{"compound": "OH-terminated m-ZrO2(-111) (4.5 bridging OH nm⁻²)", "system": "surface Zr atom (bonded to 7 O, and to N of the adsorbate; 1.2 Å below the adsorbate-free surface's top heavy atom) beside the adsorbed product of the step O-H* + SiH2(NEt2)2 → O-SiH2(NEt2)* + HNEt2, coverage 0.75 per nm²", "method": "HSE06 ΔSCF on r2SCAN+rVV10 geometries", "remark": "its lab check passed, but had no case like this; its calibration, in a metal, may not carry over; the product may have lower forms; less sure for a transition metal in a compound", "Zr 3d5/2 core-electron binding energy (CEBE) from the adsorbate-free substrate's vacuum level on a scale anchored to one measured line [eV]": 186.56}